DFT results

Ge1 Si4 Sn1 [P3m1] (+1.5% uniaxial strain along [1-100], other dimensions held) was studied in MACE-MPA-0 (machine-learned potential), where its lowest zone-center optical phonon frequency (negative if imaginary) equals 69.37 cm⁻¹.
Hf1 O6 Sr2 Ti1 [Amm2] was studied in PBEsol, where its lowest zone-center optical phonon frequency (negative if imaginary) equals 73.05 cm⁻¹.
Ni1 W1 [P4/mmm] (-3.6% biaxial strain in the (001) plane) was studied in PBE, where its lowest zone-center optical phonon frequency (negative if imaginary) equals 178.4 cm⁻¹.
Within r²SCAN, Cd1 Hg1 S3 Zn1 [P3m1] is found to have a lowest zone-center optical phonon frequency (negative if imaginary) of 27.85 cm⁻¹.
Within PBE, antiperovskite Ca3SnO is found to have a lowest zone-center optical phonon frequency (negative if imaginary) of 103.0 cm⁻¹.
Within PBEsol, LaAuO2 [R-3m] is found to have a lowest zone-center optical phonon frequency (negative if imaginary) of 81.30 cm⁻¹.
Within SevenNet-0 (machine-learned potential), Nb2CAl MAX phase [P6_3/mmc] is found to have a lowest zone-center optical phonon frequency (negative if imaginary) of 50.91 cm⁻¹.
Within PET-OMat-S (machine-learned potential), C4 Pd1 Pt1 Rb4 [P-3m1] is found to have a lowest zone-center optical phonon frequency (negative if imaginary) of 31.49 cm⁻¹.
In2Al3P4As [R3m] was studied in PET-MAD-S 1.6 (machine-learned potential), where its lowest zone-center optical phonon frequency (negative if imaginary) equals 43.66 cm⁻¹.
Ga6P5As [P3m1] (+4.5% shear strain between [0001] and [1-100]) was studied in PBEsol, where its lowest zone-center optical phonon frequency (negative if imaginary) equals 44.09 cm⁻¹.
CoAgAl2 [P4mm] was studied in MACE-MPA-0 (machine-learned potential), where its lowest zone-center optical phonon frequency (negative if imaginary) equals 120.1 cm⁻¹.
Within r²SCAN, Ca1 Ga2 [P6_3/mmc] is found to have a lowest zone-center optical phonon frequency (negative if imaginary) of 107.5 cm⁻¹.